low-density amorphous structure of InGaZnO4 at 5.53 grams per cubic centimetre, O atom (neighbours In at 2.06 Å (which has 6 O), In at 2.14 Å (5 O), In at 2.16 Å (6 O), In at 2.42 Å (6 O)), non-defective cell, melt-quench realization 4, spectrum broadened by 1 eV, photon energies calibrated using the experimental ZnO peak
functional: LAK with a full core hole on r²SCAN geometries
remark: not checked against measurements; a learned potential made the glass
cross section at the 1st of 4 maxima in the O K-edge NEXAFS spectrum: 1.05 Mb
peak absorption cross section at the oxygen K edge (2nd peak out of 4): 0.59 Mb
O K-edge XAS peak height (absolute cross section, 3rd of 4 peaks): 0.63 Mb
cross section at the 4th of 4 maxima in the O K-edge XANES: 0.56 Mb

AlAu in P21/m, vacancy on the Al sublattice, 2e Al site with nearest neighbour Au at 2.61 Å (β = 92°)
functional: RPBE + dilute-defect thermodynamics
remark: not checked against measurements
low-T effective defect formation energy, E_f^eff, for the on-stoichiometry crystal: 0.77 eV

otherwise H-passivated (110) surface of Si, band of the Ge-Si stretch of SiH3 bonded to Ge (2 modes per cell) at the reacting site after the step Si2H6(g) → SiH3* + SiH3* (at two bonded surface atoms (bare Ge and bare Ge)), cell covering 1.3 square nanometres
functional: GGA-PBEsol
remark: the product may have lower forms
d_avg of the bonds involved in the stretching mode: 2.393 angstrom

clean cobalt (0001) surface, bis(cyclopentadienyl)cobalt adsorbed, cell footprint 0.84 nm²
functional: rev-vdW-DF2//r²SCAN+rVV10
remark: this method missed its lab check on desorption; crowded by its periodic images; the adsorbed molecule has a nearly broken bond
molecular ΔE_ads (negative for binding): -1.42 eV